formula & system & functional & remark & result \\
\hline
one Ca atom on free-standing monolayer 1H-WSe2 with one Se vacancy in the upper face & where it lands from above, in a periodic sheet of 80 atoms & r2SCAN+rVV10 & - & highest occupied eigenvalue aligned to the electrostatic vacuum potential on the atom's side -4.33 eV; LUMO energy relative to the vacuum level on the atom's side -3.54 eV \\
NbI$_{4}$ + I⁻ channel of DEA to gaseous NbI$_{5}$ & - & CCSD(T)//ωB97X-D3(BJ) & not checked against measurements & thermochemical threshold at 0 K -1.65 eV \\
amorphous InGaZnO$_{4}$ with 6.9 OH/nm² & gain peak (mostly the umbrella of CH3 bonded to Si) in the infrared difference spectrum (after less before, reacting groups only, field normal to the surface, 20 cm-1 line width) of the step O-H* + SiMe3(NMe2) → O-SiMe3* + HNMe2, slab model with a cell area of 1.2 nm² & r2SCAN+rVV10 & not checked against measurements; one small patch, and a learned potential made the glass; the product may have lower forms & increase in infrared intensity per cell (equivalent single line of the same height) 24 km/mol \\
initially bare InP(110), after adsorbing 1.4 N per nm² & 1.47 nm² cell & r2SCAN+rVV10 & a rebuilt layer, which a real surface needn't reach; this coverage is unstable against its neighbours, or a lower structure was missed & mean net atomic charge (Bader) before modification, surface In that gains 1 added N neighbors 0.89 e; mean Bader charge of surface In bonded to 1 added N, after modification 1.12 e; average initial length of the In–P back bonds left unbroken by the modification, for surface In atoms that bond to 1 added N 2.535 Å; final mean length of surviving In–P back bonds at surface In coordinated by 1 added N 2.517 Å \\